First-principles data

PBEsol gives hexagonal NbIr2 (space group P6/mmm) a single-crystal elastic constant C13 of 157.0 GPa, a single-crystal elastic constant C44 of 72.00 GPa, a ν_VRH of 0.371, a longitudinal acoustic velocity (polycrystalline average) of 4.926 km s⁻¹, a transverse acoustic velocity vT in polycrystalline form of 2.229 km s⁻¹ and a Debye temperature derived from elastic moduli of 301.5 K. PBEsol gives tetragonal ZrPt5Co2 (space group I4/mmm) a single-crystal elastic constant C13 of 197.4 GPa, a single-crystal elastic constant C33 of 319.1 GPa, a single-crystal elastic constant C44 of 131.0 GPa, a maximum spin magnetic moment on a single atom of 1.929 Bohr magnetons, a ν_VRH of 0.310 and a longitudinal acoustic velocity (polycrystalline average) of 4.775 km s⁻¹. PBEsol gives D022 VAl3 (space group I4/mmm) a single-crystal elastic constant C13 of 49.41 GPa, a single-crystal elastic constant C33 of 276.0 GPa, a single-crystal elastic constant C44 of 107.3 GPa, a ν_VRH of 0.177, a longitudinal acoustic velocity (polycrystalline average) of 8.388 km s⁻¹ and a transverse acoustic velocity vT in polycrystalline form of 5.253 km s⁻¹. r2SCAN predicts that MgTiN2 (space group R-3m) has a single-crystal elastic constant C13 of 75.34 GPa, a single-crystal elastic constant C33 of 448.3 GPa, a single-crystal elastic constant C44 of 138.2 GPa, a ν_VRH of 0.190, a longitudinal acoustic velocity (polycrystalline average) of 10.21 km s⁻¹ and a transverse acoustic velocity vT in polycrystalline form of 6.318 km s⁻¹. r2SCAN gives tetragonal MgNa2SnSe4 (space group I-4) a single-crystal elastic constant C13 of 24.02 GPa, a single-crystal elastic constant C33 of 20.02 GPa, a single-crystal elastic constant C44 of 14.15 GPa, a ν_VRH of 0.360, a longitudinal acoustic velocity (polycrystalline average) of 3.061 km s⁻¹ and a transverse acoustic velocity vT in polycrystalline form of 1.432 km s⁻¹. PBEsol predicts that tetragonal TlRbLi2Te2 (space group P4mm) has a single-crystal elastic constant C13 of 10.11 GPa, a single-crystal elastic constant C33 of 17.97 GPa, a single-crystal elastic constant C44 of 0.89 GPa and a ν_VRH of 0.340. r2SCAN predicts that rhombohedral CaPb2 (space group R-3m) has a single-crystal elastic constant C13 of 21.48 GPa, a single-crystal elastic constant C33 of 61.66 GPa, a single-crystal elastic constant C44 of 25.00 GPa, a ν_VRH of 0.238, a longitudinal acoustic velocity (polycrystalline average) of 2.886 km s⁻¹ and a transverse acoustic velocity vT in polycrystalline form of 1.692 km s⁻¹. r2SCAN gives hcp elemental iron a single-crystal elastic constant C13 of 165.1 GPa, a single-crystal elastic constant C33 of 659.0 GPa, a single-crystal elastic constant C44 of 181.1 GPa, a ν_VRH of 0.244, a longitudinal acoustic velocity (polycrystalline average) of 7.888 km s⁻¹ and a transverse acoustic velocity vT in polycrystalline form of 4.591 km s⁻¹. Experimentally, Fe (Im-3m) has a Poisson's ratio of 0.29 (Armco iron), a longitudinal speed of sound of 5.96 km/s (bulk (plate) velocity) and a transverse speed of sound of 3225 m/s, or 3.225 km/s (polycrystal, soft iron).